compound  symmetry  theory  remark  ΔH_f [eV/atom]  experiment
C7H5BrTe2  P21  r2SCAN+D3(BJ)  -  0.21  -
VRuGa  P63/mmc  GGA-PBEsol  -  -0.29  -
Pb4S3  R-3m, rhombohedral  DFT-LDA  doubtful: it includes the strain energy of another functional's geometry  -0.39  -
Ti4CoHg3  P4/mmm  r²SCAN  -  -0.17  -
FeRh2In  Pm-3m  DFT-LDA  doubtful: it includes the strain energy of another functional's geometry  -0.16  -
AgSb2Se4  R-3m  SCAN+rVV10  -  -0.20  -
C9H3I2NO2S  C2/c, monoclinic  HSE06+D3(BJ)  -  -0.04  -
FePt2Ni  P4/mmm  N12  -  -0.15  -
VRuCo2  P4/mmm  r²SCAN  -  -0.04  -
HfSiC2  P63mc  GGA-PBEsol  -  -0.03  -
Lu2ScNbO7  Cm, monoclinic  r²SCAN  -  -3.57  -
Ni3PtPd3Al  C2/c, monoclinic  PET-OMat-S (machine-learned potential)  -  -0.26  -
Fe2Si  P-3m1  RPA@PBEsol  doubtful: it includes the strain energy of another functional's geometry  -0.25  Fe2Si (phase not stated): formation enthalpy -77.9 kJ/mol
Zr3In2S6  C2/m, monoclinic  PET-OMAD-S (machine-learned potential)  -  -1.32  -
InGaAl2BSb5  Cm, monoclinic  GGA-PBEsol  -  0.08  -
Mg2ZnSnO4  C2/m, monoclinic  HSE  doubtful: it includes the strain energy of another functional's geometry  -1.78  -